DFT results

When copper tungsten oxide (Cu10W8O29) (space group C2/m, #12) is calculated with HSE06, the cell volume per atom is 13.6 A^3/atom.